Computed values

formula	symmetry	case	functional	³⁵Cl quadrupole coupling constant [MHz]	net spin within the atom's Voronoi cell [electrons]
β-Ga<sub>2</sub>O<sub>3</sub>	C2/m	chlorine incorporated on the oxygen sublattice complexed with magnesium incorporated on the gallium sublattice, charge +1, spin 1/2, on the O site with 3 Ga at a mean 1.91 Å and the Ga site with 6 O at a mean 2.00 Å, about C1 symmetry, nucleus: Cl with 2 Ga at 2.24 to 2.40 Å and 1 Mg at 2.40 Å, part of the defect, 3.14 Å from the atom with the most spin	DD-PBE0 on HSE06 geometries	-19.1	-0.001